Calculated properties

amorphous SiO2 with 4.1×10¹⁴ OH/cm², reaction O-H* + Hf(OtBu)4 → O-Hf(OtBu)3* + tBuOH (Hf(OtBu)4 = tetrakis(tert-butoxo)hafnium) at a full inhibitor layer of acetic acid (bound by AcOH + OH* → C2H3O2* + H2O; 3.4 per nm²), less one molecule per cell,, cell footprint 1.45 nm², gas pressure set to 10 Pa; transition-state theory on rev-vdW-DF2//r2SCAN+rVV10 (remark: not checked against measurements; an unconfirmed saddle; one patch of a glass that a learned potential made; the slab has a lower form; with estimated vibrations); Arrhenius activation energy of the reaction from the adsorbed state (250 °C) 0.36 eV; log10 of the rate constant of the reaction from the adsorbed state in s⁻¹ (250 °C) 9.6; log10 of the reverse rate constant in s⁻¹ (250 °C) 8.1; log10 of the reaction probability per collision (250 °C) -5.0